Computed values

r2SCAN+rVV10 predicts that monoclinic HgBO₂ [#5] has a magnetization M of 0.0 μB/atom.

r2SCAN+D4 predicts that orthorhombic Ge(OH)F [#19] has a magnetization M of 0.0 μB/atom.